Computed values

When the etch step (*Si)2(*SiH)GeH + Cl2(g) → (*Si)2GeHCl + *SiHCl (Cl2 breaking the Ge-Si dimer bond) on 2×1-reconstructed Si0.5Ge0.5(100) surface, one H per dimer atom (site with one Ge atom initially bonded to one H (1.54 Å) and three Si (2.40, 2.41, 2.44 Å), 1.22 nm² surface cell) is calculated with HSE06-D3(BJ)//r2SCAN+rVV10 (remark: r2SCAN+rVV10 missed its lab check on barriers; a lower path may exist; one random arrangement of the alloy), the intrinsic activation energy (relative to the adsorbed reactant) is 0.49 eV, the ETS − E_separated reactants is 0.24 eV, the reverse barrier is 3.44 eV and the highest overall barrier between any state and a later state on the energy profile is 0.49 eV.